Simulation summary

## a-InZnO (In:Zn = 1:5), In atom (bonded to 5 O; 2.84 Å from the defect) at an O vacancy holding one H (charge +1; as H on metal; the missing O was bonded to 2 In and 2 Zn; nearest metals Zn at 2.0 Å, In at 2.2 Å, Zn at 2.3 Å, In at 2.4 Å and In at 2.8 Å)
r2SCAN results
remark: not checked against measurements; a learned potential made the glass; without the cell's charged background, about 0.2 eV higher per unit of positive charge; with the core hole its sign may differ
In 1s binding energy shift without final-state effects, relative to the In average in the defect-free film: 0.29 eV
initial-state ΔBE(In 1s) vs. the same atom without the defect: 0.15 eV

## cubic Y2O3 [Ia-3], Cu on Y's site, charge -1, spin 1/2, on the Y site with 6 O at a mean 2.28 Å, about C1 symmetry, nucleus: O with 1 Cu at 2.07 Å and 3 Y at 2.28 to 2.37 Å, 2.07 Å from the atom with the most spin, mean of 2 alike
r²SCAN on HSE06 geometries results
remark: in a test radical the isotropic part was over 25% off the all-electron value
¹⁷O Fermi contact term: -37.1 MHz
¹⁷O dipolar hyperfine coupling T (A∥ = a_iso + 2T): -14.3 MHz

## uncoated NiAl(110) substrate, ordered monolayer of the alcohol C8H18O (R-OH → RO* + ½ H2, R = octyl), coverage 4.33 molecules nm⁻², 1 per surface cell
rev-vdW-DF2 results
remark: this kind of calculation missed its lab check; such changes were mostly too negative
work function change upon coating: -1.92 eV

## Al4Sb3As [P-43m], point defect Re_Al, atomically ordered alloy
r²SCAN+rVV10 with HSE06 band edges results
remark: spin-orbit coupling matters here, and is left out; less sure for a partly filled d or f shell; a charge may not be stable
(+2/+1) thermodynamic transition level above the valence band edge: 0.12 eV
(+2/+1) thermodynamic transition level below the conduction band edge: 1.30 eV
(0/-1) thermodynamic transition level above the valence band edge: 1.34 eV
(0/-1) thermodynamic transition level below the conduction band edge: 0.08 eV

## the reaction Sc(Me-amd)Cp2(g) + 4 Al(CH3)3(g) → Al3Sc(s) + AlCp(g) + 19/2 C2H4(g) + 2 HCN(g) + 5 H2(g), Me-amd: N,N'-dimethylacetamidinate
CCSD(T) with measured sublimation enthalpies and rev-vdW-DF2's formation energy of the solid results
heat of reaction at 298 K (ΔH): 12.03 eV

## amorphous mixed oxide of indium, gallium and zinc in the atomic proportions 1:2:1, O atom (neighbours Ga at 1.82 Å (which has 4 O), Ga at 1.87 Å (4 O), In at 2.27 Å (6 O); 2.66 Å from the defect) at an O vacancy (charge +2; the missing O was bonded to 2 Ga and 1 Zn; nearest metals Ga at 2.5 Å, Zn at 2.7 Å, Ga at 2.7 Å, Ga at 2.9 Å and Ga at 3.1 Å)
r²SCAN with a full core hole results
remark: such values missed their lab check; a learned potential made the glass
shift in the O K-edge absorption threshold with respect to the same atom without the defect: -0.28 eV
O K-edge XANES centroid shift (same atom, with defect minus without): -0.22 eV

## Si(100)-2×1 surface saturated with H–Si–Si–OH dimers, all oriented the same way within a row, Ti atom (bonded to 4 I, and to O of the surface) of intact adsorbed TiI4, coverage 0.85 × 10¹⁴ cm⁻²
r²SCAN on r²SCAN+rVV10 geometries results
remark: the surface is metastable, as it has a lower form
net Bader charge of the titanium atom in the ground state: 1.72 e

## TaN [P-62m], ε phase, (01-10)[0001] shear, other stress components relaxed
r2SCAN results
true stress in shear at 1.4% strain: 2.85 GPa
true stress in shear at 3.5% strain: 7.07 GPa
true stress in shear at 7% strain: 13.8 GPa
true stress in shear at 10.5% strain: 19.8 GPa
true stress in shear at 14% strain: 24.8 GPa
true stress in shear at 17.5% strain: 28.6 GPa

## the gas-phase protolysis TaH3Cp2 + CH3CH2OH → TaH2(CH3CH2O)Cp2 + H2
ωB97X-D3(BJ) results
distance between the Ta and H atoms of the reacting bond in the first reactant: 1.77 angstrom
Mayer bond order in reactant 1 of the Ta–H bond involved in the reaction: 0.92
Hirshfeld stockholder charge of the first reactant's tantalum atom: 0.25 e
H–O interatomic distance for the bond undergoing reaction in the second reactant: 0.96 angstrom
Mayer bond order of the reacting H-O bond in the second reactant: 0.98

## bare AlN (10-10) substrate, F atom (bonded to C; F-C 1.34 Å; one of 6 alike) of intact adsorbed octafluorocyclobutane, coverage 1.08 × 10¹⁴ cm⁻²
PBEsol ΔSCF on r²SCAN+rVV10 geometries results
remark: its lab check passed, but had no case like this; less sure, as electrons probably drifted into a level that the hole pulls down
F 1s core-level binding energy (CLBE, from the surface's pre-adsorption vacuum level, aligned to one measured peak): 694.08 eV

## atomic H adsorbed on Al-terminated θ-CuAl2(001) precovered with 3.8 (Cp) per nm², in-plane cell area 1.83 nm²
r²SCAN+rVV10//rev-vdW-DF2 results
remark: the same calculation in rev-vdW-DF2 missed its lab check on clean surfaces; the surface itself rearranges; the search may have missed a lower arrangement of the layer; the clean surface's cell may differ in width
adsorption energy relative to that on the clean surface (positive = destabilized): -0.13 eV

## gas-phase reaction Ru(dmpd)2 + C6H5OH → Ru(OC6H5)(dmpd) + Hdmpd, second reactant: a molecular model of a phenolic hydroxyl; surface modeled: an oxidised carbon mask, or a resist; Hdmpd: 2,4-dimethyl-1,3-pentadiene, dmpd: 2,4-dimethylpentadienyl
ωB97X-D3(BJ) results
molar reaction entropy ΔrS at T = 298 K and p = 1 bar: 66.2 J/(mol K)
zero-point energy difference (products minus reactants): -7.5 kJ mol⁻¹

## initially clean anatase TiO2(101) after adsorption of 7.8 HCl/nm², surface area of 1.16 nm² per cell
r²SCAN+rVV10 results
remark: a rebuilt layer, which a real surface needn't reach
final-state mean Bader charge of surface oxygen bonded to 1 added H: -1.23 e
mean O–Ti back-bond length after modification, intact back bonds of surface O bonded to 1 added H: 1.969 angstrom

## gas-phase dissociative electron attachment e⁻ + Se(NH2)(OtBu) → Se(NH2) + OtBu⁻
ωB97M-V//ωB97X-D3(BJ) results
remark: not checked against measurements
Eth (thermochemical, 0 K): 0.48 eV

## In vacancy close to the interface between Al2O3 and the cation-terminated (001) surface of In0.5Ga0.5As, 6.4 Å into the In0.5Ga0.5As from interface 2, the lower cation-terminated (001) face of In0.5Ga0.5As against Al2O3, at a site bonded to 4 As
HSE06 results
remark: one site in one model
integrated spin density in charge state -3: 0.00 μ_B
nearest As–As spacing across the vacancy for q = -3: 3.39 angstrom

## H-terminated Ge(100)-(2×1) (one H per dimer atom), etch step (*Ge)2(*GeH)GeBr + HF(g) → (*Ge)2GeBrF + *GeH2 (HF breaking the Ge-Ge dimer bond), simulation cell of 1.28 nm²
RPBE//r²SCAN+rVV10 results
remark: r2SCAN+rVV10 missed its lab check on barriers
activation energy from the adsorbed state: 1.66 eV
ΔE‡ measured from the separated reactants: 1.57 eV
backward activation energy Ea,b: 1.41 eV

## BN, N primary knock-on atom (PKA), hexagonal BN structure, atom with 3 B neighbours, 192 atoms at 0 K, lattice from r2SCAN+rVV10, recoil direction [-0.1 -0.52 0.62 1] (77° from a bond), passing 1.2 Å from the B atom 3.0 Å along the path
r²SCAN molecular dynamics results
greatest distance of the primary recoil atom from its original site for an initial kinetic energy of 11.9 eV: 1.58 angstrom
greatest distance of the primary recoil atom from its original site for an initial kinetic energy of 14.3 eV: 1.77 angstrom
greatest distance of the primary recoil atom from its original site for an initial kinetic energy of 17.2 eV: 2.00 angstrom
greatest distance of the primary recoil atom from its original site for an initial kinetic energy of 20.6 eV: 3.06 angstrom
greatest distance of the primary recoil atom from its original site for an initial kinetic energy of 22.6 eV: 3.19 angstrom
greatest distance of the primary recoil atom from its original site for an initial kinetic energy of 24.8 eV: 3.14 angstrom

## adsorbed CH3 on Al-terminated Al3Ta(110) carrying 5.7 pre-adsorbed I per nm², in-plane cell area 1.4 nm²
r²SCAN+rVV10//rev-vdW-DF2 results
remark: the same calculation in rev-vdW-DF2 missed its lab check on clean surfaces; the layer rearranges into a higher form than its reference, and a lower one may exist
adsorption energy E_ads (negative = bound): -1.40 eV
adsorption energy relative to that on the clean surface (positive = destabilized): 0.53 eV

## 2H-MoS2, Ti_Mo–C_S pair, 2H polytype, at the measured lattice, charge 0, atom: S with 1 C at 2.01 Å, 2 Mo at 2.42 Å and 1 Ti at 2.43 Å, 2.0 Å from the defect
PBEsol ΔSCF on r²SCAN geometries results
remark: such values missed their lab check, which had only other elements; less sure, as charge may have moved towards the hole
S 2p core-level shift relative to the perfect crystal: 0.50 eV

## bare β-Si3N4(10-10), surface Si atom (bonded to 3 N, and to Cl of the adsorbate; 0.2 Å above the adsorbate-free surface's top heavy atom) beside intact adsorbed SiCl4, coverage 0.76 per nm²
r²SCAN on r²SCAN+rVV10 geometries results
remark: at best metastable, as a reacted form is lower
net Bader charge of the silicon atom in the ground state: 3.01 e
QTAIM charge of Si in the presence of the core hole, including the hole's charge: 2.87 e

## Rh-site Cl at the [1-10] symmetric tilt Σ3 (112) grain boundary in CsCl-type RhAl, 0.87 nm² per solute atom
PBEsol results
remark: not checked against measurements
E_seg at the most stable segregation site, relative to a substitutional site in bulk RhAl (negative if bound): -1.28 eV

## aqueous conversion of [CuBr2(H2O)3] (square pyramidal, doublet) to [CuBr2(H2O)2] (square planar, doublet), H₂O(l) used to balance the equation
LC-ωPBE-D3(BJ)/SMD//B3LYP-D4 with no outer waters results
remark: not checked against measurements
standard-state Gibbs free energy change (25 °C): -3.6 kJ mol⁻¹

## B-Lu co-doped wurtzite AlN with 16.7% B and 16.7% Lu on the cation sites, zero external stress, single Al32B8Lu8N48 SQS cell, lowest-lying free (unconstrained) switching path found, 48-f.u. cell
HSE06 on r²SCAN+rVV10 geometries results
theoretical Eg (at the transition state): 3.83 eV

## a-InZnO (In:Zn = 1:1), Zn atom (bonded to 4 O; 3.63 Å from the defect) at an O vacancy holding one H (charge +1; as H on metal; the missing O was bonded to 1 In and 2 Zn; nearest metals Zn at 1.7 Å, Zn at 1.9 Å, In at 2.2 Å, Zn at 3.3 Å and Zn at 3.5 Å)
r2SCAN results
remark: not checked against measurements; a learned potential made the glass; without the cell's charged background, about 0.2 eV higher per unit of positive charge; with the core hole its sign may differ
Zn 1s binding energy shift without final-state effects, relative to the Zn average in the defect-free film: 0.01 eV
initial-state ΔBE(Zn 1s) vs. the same atom without the defect: -0.03 eV